- Ba5Ta4O15 (P-3m1), point defect Vac_Ta[0], 2c site (0, 0, 0.31), under Ta-rich conditions: r2SCAN formation energy 12.48 eV
- zinc-blende ZnS, migration of the Ga interstitial, charge state +3: RPA+ on HSE06's orbitals (remark: this method missed its lab check) energy barrier for migration in three dimensions 2.18 eV
- Zr6MnTe2 (P-62m), (11-20) surface, ending in Zr over 2 Zr and, on the other side, ending in Zr over 2 Zr and MnTe2: r2SCAN mean specific surface energy 1.32 J m-2, average isotropic surface stress (positive = tensile) 0.8 N/m
- Sr3ZnTa2O9 (strontium zinc tantalate) (P-3m1): r2SCAN formation energy per atom -3.10 eV atom⁻¹
- norsethite barium magnesium carbonate (R-3c), point defect Vac_O: r2SCAN with HSE06 band edges trap level Et − Ev (2+/0) 2.68 eV, trap depth Ec − Et (2+/0) 3.60 eV, trap level Et − Ev (0/-) 5.29 eV, trap depth Ec − Et (0/-) 0.99 eV, trap level Et − Ev (-/2-) 6.20 eV, trap depth Ec − Et (-/2-) 0.08 eV
- Ca4PdN2 (Cmcm), point defect Vac_Ca, on the 8f position with (x, y, z) = (0, 0.26, 0.6): r2SCAN with HSE06 band edges (remark: further charges may be stable) zero-phonon line (ZPL) for electron capture at q = +1 0.47 eV, relaxation energy for electron capture in charge state +1 0.59 eV, average phonon energy ⟨ħω⟩ for electron trapping at a defect of charge +1 19 meV, Huang–Rhys factor (lower bound) for electron capture in the +1 charge state 30.3, classical energy barrier to non-radiative electron capture by the defect in charge state +1 0.01 eV
- TiSnO3 (P21/m), self-trapped electron: r2SCAN+rVV10 E_trap 0.47 eV, depth of the level below the bottom of the conduction band 1.21 eV, energy cost of the lattice distortion 0.74 eV, barrier height for site-to-site hopping 0.11 eV
- HfTi2Ni4Sb4 (I-42m), (101) facet, Sb termination above Ni, from the bulk band edges: r2SCAN conduction band minimum below the vacuum level 4.19 eV
- Sr3(BO3)P (P6_3/mmc), (11-24) facet, O termination above Sr: r2SCAN surface energy γ 0.88 J m-2
- ordered Hg0.75Cd0.25S (I-42m), point defect Hg_i: HSE06 (remark: further charges may be stable) trap level Et − Ev (2+/+) 0.81 eV, trap depth Ec − Et (2+/+) 0.01 eV, trap level Et − Ev (+/0) 0.82 eV, trap depth Ec − Et (+/0) 0.00 eV
- VSe5 (Cmcm), (010) facet, 2 Se termination above Se: r2SCAN+rVV10 surface energy γ 0.15 J m-2
- SrZnSi (P6_3/mmc), (10-11) facet, half a layer of Sr termination above Zn: r2SCAN work function 2.96 eV
- LiInNb3Cl9 (P-1), (100) facet, Li termination above In, from the bulk band edges: HSE06 conduction band minimum below the vacuum level 3.74 eV
- huntite-type neodymium gallium borate, point defect Si_Ga: DD-RSH-CAM (remark: 4f levels left out) trap level Et − Ev (+/-) 6.93 eV, trap depth Ec − Et (+/-) 1.60 eV
- Mg2VN3 (Cmc2_1), point defect Va_V: HSE06 (remark: further charges may be stable) trap level Et − Ev (-/3-) 2.87 eV, trap depth Ec − Et (-/3-) 0.19 eV
- BaZn3V2O8(OH)2 (R-3m), point defect Si_V: r2SCAN with HSE06 band edges (remark: further charges may be stable; By its imaginary polar vibration the perfect crystal would distort at 0 K, and these numbers are for the undistorted form) zero-phonon line (ZPL) for electron capture at q = 0 3.45 eV, relaxation energy for electron capture in charge state 0 1.26 eV, average phonon energy ⟨ħω⟩ for electron trapping at a defect of charge 0 109 meV, classical energy barrier to non-radiative electron capture by the defect in charge state 0 0.95 eV, free-to-bound emission peak (radiative electron capture, initial q = 0) 2.19 eV, emission linewidth at 300 K for electron capture by the 0 charge state 0.89 eV
- Sr5Mo2N7 (P-1), interstitial H, in the growth that favours it most: r2SCAN with HSE06 band edges formation energy at the VBM for charge state +1 0.14 eV, formation energy at the VBM for charge state -1 2.01 eV
- MgSnAsP (I2_12_12_1), point defect Vac_Mg, at the allowed chemical potentials that minimize its formation energy: r2SCAN+rVV10 with HSE06 band edges midgap formation energy 2.39 eV
- wurtzite magnesium selenide, point defect Ce_Mg: r2SCAN+rVV10 with HSE06 band edges (remark: further charges may be stable) N_unpaired (q = +2) 0.00, N_unpaired (q = +1) 1, N_unpaired (q = 0) 2
- HfO2 (hafnium(IV) oxide) (Pca2_1), point defect Sr_Hf: r2SCAN (remark: the host may rearrange around Sr_Hf(+2); the host may rearrange around Sr_Hf(+1)) trap level Et − Ev (2+/+) -0.04 eV
- Ag2Al2Te3Se (C2), point defect Si_Al, at the allowed chemical potentials that minimize its formation energy: r2SCAN+rVV10 with HSE06 band edges (remark: further charges may be stable) midgap formation energy 0.81 eV
- AlN, In migration by the interstitial mechanism, wurtzite, charge +3: r2SCAN (remark: r2SCAN's barrier changed by +0.38 eV from the smaller supercell to the larger, so it may not be converged in the cell's size; In r2SCAN a form with the displaced host atom further from the guest, or the host further rearranged, lies up to 0.3 eV below the lowest compact form; this method missed its lab check) (0 0 1) in-plane migration barrier 1.89 eV
- tetragonal strontium molybdate(VI), point defect Cl_O: r2SCAN with HSE06 band edges trap level Et − Ev (+/0) 3.43 eV, trap depth Ec − Et (+/0) 1.81 eV
- chalcopyrite cadmium germanium diarsenide (I-42d), (110) facet, As termination above CdGe, from the bulk band edges: r2SCAN+rVV10 VBM depth below vacuum 4.97 eV
- rock-salt MgS (Fm-3m), interstitial Li: HSE06 trap level Et − Ev (+/0) 3.78 eV, trap depth Ec − Et (+/0) 0.02 eV
- Y3Co4B4N3 (I4/mmm), (103) facet, half a layer of Y termination above Y and Co: r2SCAN work function 2.99 eV
- half-Heusler LiAlSi, (100) facet, half a layer of Si termination above LiAl: r2SCAN outward displacement of the outermost Si atoms relative to the slab centre 0.14 Å
- xenotime YPO4 (I41/amd), N on O's site: HSE06 trap level Et − Ev (+/0) 1.36 eV, trap depth Ec − Et (+/0) 6.46 eV, trap level Et − Ev (0/-) 2.82 eV, trap depth Ec − Et (0/-) 5.01 eV
- K3BAs2 (C2/c), Si on B's site, in the growth that favours it most: r2SCAN+rVV10 with HSE06 band edges formation energy at the VBM for charge state +1 1.08 eV, formation energy at the VBM for charge state 0 1.51 eV, formation energy at the VBM for charge state -1 2.79 eV, formation energy at the VBM for charge state -2 5.47 eV
- AgSO3F (silver fluorosulfonate) (P2_1), point defect C_O, under growth conditions most conducive to the defect, on the 2a site at (0.49, 0.76, 0.25): r2SCAN with HSE06 band edges formation energy at the VBM for charge state +1 4.24 eV, formation energy at the VBM for charge state 0 5.21 eV, formation energy at the VBM for charge state -1 7.77 eV, formation energy at the VBM for charge state -2 11.38 eV
- InGeTe3 (R-3), point defect As_Te, at the allowed chemical potentials that minimize its formation energy: r2SCAN+rVV10 with HSE06 band edges midgap formation energy 0.79 eV
- Ge (germanium), Vac_Ge-Si_Ge complex: HSE06 trap level Et − Ev (0/-) 0.20 eV, trap depth Ec − Et (0/-) 0.55 eV, trap level Et − Ev (-/2-) 0.34 eV, trap depth Ec − Et (-/2-) 0.40 eV, trap level Et − Ev (2-/3-) 0.55 eV, trap depth Ec − Et (2-/3-) 0.19 eV